DFT results

Calculations on In5GaAlSb7 (space group R3m) with DFT-PBEsol yield a ΔHf of 0.01 eV per atom.
Calculations on As3SSbTe5 (space group #160) with r2SCAN+D4 (remark: doubtful: it includes the strain energy of another functional's geometry) yield a ΔHf of 0.00 eV per atom.
With r2SCAN+rVV10, we obtain for Ge2In2O5 (space group #164) a ΔHf of -1.21 eV per atom.
Calculations on BiI6InRb2 (space group #225) with LAK (remark: doubtful: it includes the strain energy of another functional's geometry) yield a ΔHf of -1.12 eV per atom.
With RPA@r2SCAN, we obtain for BeLiP (space group #194) a ΔHf of -0.67 eV per atom.
With DFT-PBEsol, we obtain for C3TiV3 (space group #160) a ΔHf of -0.57 eV per atom.
Calculations on ordered Cd0.5Hg0.5Se (space group #227) with DFT-r2SCAN yield a ΔHf of -0.37 eV per atom.
Calculations on AgAlCd2Te4 (space group #121) with MACE-MPA-0+D3(BJ) (machine-learned potential) yield a ΔHf of -0.31 eV per atom.
With DFT (LDA), we obtain for CaRb2S4Zn2 (space group #12) (remark: doubtful: it includes the strain energy of another functional's geometry) a ΔHf of -1.37 eV per atom.
Calculations on Co2Ga5Si4Tb3 (space group #71) with DFT-PBE yield a ΔHf of -0.52 eV per atom.
With DFT (LDA), we obtain for GaO6Y3 (space group #146) (remark: doubtful: it includes the strain energy of another functional's geometry) a ΔHf of -3.39 eV per atom.
With PET-OMat-S+D3(BJ) (machine-learned potential), we obtain for Al2GaIn2N5 (space group #119) a ΔHf of -0.70 eV per atom.
Calculations on KN2V (space group #227) with DFT-PBEsol (remark: doubtful: two programs disagree under PBEsol) yield a ΔHf of -0.74 eV per atom.
With DFT-r2SCAN, we obtain for Au7Ge (space group Fm-3m) a ΔHf of 0.08 eV per atom.
Calculations on RuS4Sr2 (space group #139) with MACE-MPA-0 (machine-learned potential) yield a ΔHf of -1.12 eV per atom.
With WC, we obtain for Al2NP (space group Pmn21) a ΔHf of -0.78 eV per atom.
Calculations on IrTi7 (space group #139) with DFT-PBEsol yield a ΔHf of -0.24 eV per atom.
With DFT-HSE06, we obtain for B2CSe (space group #122) a ΔHf of 0.03 eV per atom.
Calculations on CdSe5Sn4 (space group #87) with DFT (LDA) (remark: doubtful: it includes the strain energy of another functional's geometry) yield a ΔHf of -0.48 eV per atom.
Calculations on BiK4Na2Sb (space group #187) with WC yield a ΔHf of -0.49 eV per atom.
Calculations on Heusler AlPt2Sc with BEEF-vdW yield a ΔHf of -1.10 eV per atom.
Calculations on Cd6Se5Te (space group #1) with DFT-PBEsol yield a ΔHf of -0.45 eV per atom.
Calculations on C9H7Bi3 (space group P-1) with rVV10 yield a ΔHf of 0.37 eV per atom.
Calculations on Li4S4Ti (space group #121) with DFT-r2SCAN yield a ΔHf of -1.52 eV per atom.